First-principles data

formula & symmetry & case & theory & remark & result \\
\hline
monoclinic ZrO₂ & - & oxygen divacancy, charge -1, spin 1/2, on the O site with 4 Zr at a mean 2.21 Å and the O site with 4 Zr at a mean 2.21 Å, about Ci symmetry, nucleus: Zr with 7 O at 2.03 to 2.29 Å, 3.93 Å from the atom with the most spin, mean of 2 alike & PBEsol on HSE06 geometries & not checked against measurements & ⁹¹Zr quadrupole coupling constant C_Q -24.3 MHz \\
ordered Hf₀.₅Zr₀.₅O₂ & Pc, No. 7 & complex formed by the oxygen self-interstitial and the oxygen self-interstitial, polar orthorhombic phase, Hf and Zr in alternate (001) planes, charge +1, spin 1/2, about C1 symmetry, nucleus: Zr with 7 O at 2.04 to 2.25 Å, 2.18 Å from the atom with the most spin & HSE06 & this charge is never the stable one & ⁹¹Zr quadrupole coupling constant C_Q -30.7 MHz; nuclear quadrupole coupling asymmetry η 0.73; spin-up minus spin-down electron count in the atom's Voronoi cell -0.003 electrons; d-orbital spin population in the atom's PAW sphere -0.003 electrons \\